Task: estimate the r2SCAN meta-GGA result for an In atom (bonded to 6 O; to 5 O without the defect; 3.38 Å from the defect) at an O vacancy holding two H (charge +2; as one H on metal and a hydroxyl; the missing O was bonded to 1 In and 2 Zn; nearest metals Zn at 1.7 Å, In at 2.1 Å, Zn at 2.5 Å, In at 3.4 Å and In at 3.5 Å) in amorphous ternary oxide containing indium and zinc in a mole ratio of 2 to 1 (remark: not checked against measurements; a learned potential made the glass; without the cell's charged background, about 0.2 eV higher per unit of positive charge; with the core hole its sign may differ).
Answer: In 1s XPS binding energy shift (initial-state approximation) referenced to the mean of all In sites in the defect-free film 0.47 eV and initial-state ΔBE(In 1s) vs. the same atom without the defect 0.05 eV

Task: estimate the r2SCAN ΔSCF on r2SCAN+rVV10 geometries result for a Cl atom (bonded to 3 Ta of the surface) of reacted AlMe2Cl (split into C2H5Al (on Ta), H (on Ta) and Cl (on Ta)) on bare Ta(110) (coverage 0.81 per nm²) (remark: its lab check passed, but had no case like this; other products may be lower).
Answer: EB(Cl 2p3/2) (EF = 0, calibrated to one experimental line) 199.74 eV

Q: What does DFT (PBEsol) give for F diffusion along the (11-24)[1-100] symmetric tilt grain boundary in hcp Ru (remark: the same calculation in r2SCAN missed its lab check)?
A: The Em of interstitial F along [1-100] is 1.32 eV and the Em of interstitial F along [22-4-3] is 1.23 eV.

Q: What does binary-encounter-Bethe (BEB) theory on G0W0 levels//ωB97X-D3(BJ) give for gaseous BCl3(NH3) (name: amminetrichloroboron) (remark: not checked against measurements)?
A: The electron energy at the ionization cross section maximum is 69 eV.

Task: estimate the DD-PBE0 on HSE06 geometries result for beryllium on the zirconium site in monoclinic ZrO2 (space group P21/c) (charge -1, spin 1/2, about C1 symmetry, nucleus: Be with 3 O at 1.53 to 1.57 Å and 1 Zr at 2.61 Å, part of the defect, 3.27 Å from the atom with the most spin) (remark: this charge is never the stable one).
Answer: A_iso(⁹Be) 0.11 MHz, dipolar hyperfine coupling constant T of ⁹Be (A∥ = a_iso + 2T) -0.25 MHz, ⁹Be quadrupole coupling constant 2.03 MHz and spin-up minus spin-down electron count in the atom's Voronoi cell 0.000 electrons

Task: estimate the RPBE//rev-vdW-DF2 result for adsorbed CH3C on the (100) surface of iridium (1.19 nm² cell) (remark: a forced packing, past saturation).
Answer: ΔEf per adsorbate at 10.9 nm^-2 vs. CH4(g) and H2(g), mean 2.56 eV

Q: What does CCSD(T)//ωB97X-D3(BJ) give for the gas-phase dissociative ionization e⁻ + WCl4(NH2) → WCl3(NH2) + Cl⁺ + 2 e⁻ (remark: not checked against measurements)?
A: The thermochemical reaction threshold ΔE(0 K) is 16.24 eV.

Q: What does HSE06 hybrid DFT give for a pair made of boron on the silicon site and aluminum on the silicon site in sinoite (Si2N2O) (charge 0, spin 1, about C1 symmetry, nucleus: Si with 1 O at 1.62 Å and 3 N at 1.70 to 1.77 Å, 1.77 Å from the atom with the most spin)?
A: The spin-up minus spin-down electron count in the atom's Voronoi cell is 0.003 electrons, the spin-up minus spin-down s occupation in the atom's PAW sphere is -0.003 electrons, the l = 1 component of the spin population in the atom's PAW sphere is -0.008 electrons and the atomic d spin population ρd (PAW sphere) is 0.005 electrons.

Q: What does LAK on r2SCAN geometries give for an O atom (bonded to 1 In and 2 Ga; 2.97 Å from the defect) at an O vacancy (charge 0; the missing O was bonded to 3 Ga; nearest metals Ga at 1.5 Å, Ga at 1.7 Å, Ga at 2.5 Å, Ga at 3.3 Å and Ga at 3.5 Å) in amorphous mixed oxide of indium, gallium and zinc in the atomic proportions 1:4:1 (remark: such values missed their lab check; a learned potential made the glass)?
A: The NQCC C_Q for ¹⁷O is 4.88 MHz.

Task: estimate the binary-encounter-Bethe (BEB) theory on G0W0 levels//ωB97X-D3(BJ) result for gaseous CMe (name: methylcarbon) (remark: this method missed its lab check).
Answer: peak total electron-impact ionisation cross-section 5.27 Å²

Task: estimate the PBEsol at r2SCAN's lattice result for Ga on As's site next to N on As's site in zinc-blende GaAs (space group F-43m) (charge -2, Cs symmetry).
Answer: average distance between the defect N and its 3 neighbouring Ga atoms in a supercell of 64 lattice sites sampled at a single k-point 2.056 angstrom

Task: estimate the HISS result for silicon on the hafnium site in ordered Hf0.5Zr0.5O2 (space group Pc) (net spin 1 μB at charge -1 and 0 μB at charge -2) (remark: this method missed its lab check).
Answer: (-/2-) charge transition level above the VBM 5.78 eV and (-/2-) charge transition level below the CBM 0.72 eV